Calculated properties

Within hybrid DFT (HSE06), the lanthanum palladium oxide La2Pd2O5 (P4_2/m) (shear strain of +4.5% between the [001] and [110] directions) is found to have a calculated minimum direct band gap of 2.968 eV.
Within r²SCAN+rVV10, 1T-MnO2 is found to have a calculated band gap of 1.82 eV. Experiment gives MnO2 (β, P42/mnm) a band gap of 0.26 eV.
Within MVS, Ag1 F6 K1 Si1 (P312) (with the lattice vectors of RbAgSiF6) is found to have a calculated band gap of 4.12 eV.
Within PET-OMat-S (machine-learned potential), Hg5 Se5 Sn1 Te1 (P3m1) is found to have an E_form of -0.10 eV/atom.
BaZn2As2 (P4/mmm) was studied in DFT (r2SCAN), where its lowest optical phonon frequency at Γ (imaginary shown as negative) equals 23.22 1/cm.
the potassium gold chloride KAuCl2 (R-3m) was studied in DFT (r2SCAN), where its calculated minimum direct band gap equals 4.223 eV.
the lead zinc selenide Pb6ZnSe7 (I4/mmm) was studied in SevenNet-0 (machine-learned potential), where its K0 equals 34 GPa.
Within DFT (PBEsol), the Ta-Ir-Pd compound Ta6IrPd (I4/mmm) is found to have a density of states N(E) averaged over approximately EF ± 0.2 eV of 0.870 states/eV per atom, a Voigt–Reuss–Hill shear modulus of 63.26 GPa, an aggregate Young's modulus Y (VRH) of 174.1 GPa, an elastic constant C11 of 353.1 GPa, an elastic constant C12 of 177.6 GPa and an elastic constant C13 of 182.6 GPa.